Compound & Space group & Method & Total magnetic moment per atom [μ_B/atom] \\
\hline
YCoSn$_{3}$ & Cmmm & r2SCAN meta-GGA & 0.00 \\
CrVMoO6 & P42nm & r2SCAN+U & 0.56 \\
OsTe$_{2}$Cl$_{12}$ & P$\bar{1}$ & r2SCAN+rVV10 & 0.00 \\
Rh$_{2}$TiSb & I4/mmm & r2SCAN meta-GGA & 0.00 \\
BaY$_{2}$CrN$_{4}$ & Cmcm & r2SCAN meta-GGA & 0.00 \\
La$_{6}$Zn$_{5}$Sb & Cmmm & r2SCAN meta-GGA & 0.00 \\
K$_{2}$CuPdF$_{6}$ & I4/mmm & r2SCAN meta-GGA & 0.00 \\
NaNi(SO$_{4}$)$_{2}$ & C2/m & r2SCAN+U & 0.08 \\
Zr$_{6}$TiAl$_{5}$ & Immm & r2SCAN meta-GGA & 0.00 \\
RhV$_{3}$S$_{8}$ & C2 & r2SCAN+rVV10 & 0.17 \\
K$_{5}$Np$_{3}$O$_{12}$ & P$\bar{6}$2m & r2SCAN+U & 0.00 \\
LiUF$_{5}$ & I4$_{1}$/a & r2SCAN+U & 0.29 \\
Rb2AlTe3O12 & R-3m & r2SCAN meta-GGA & 0.06 \\
YMnNiC$_{2}$ & I$\bar{4}$m2 & r2SCAN meta-GGA & 0.00 \\
BaCu$_{2}$RhF$_{8}$ & C2/m & r2SCAN+U & 0.08 \\
MgFeSi₄O₁₀ & P4/ncc & r2SCAN+U & 0.25 \\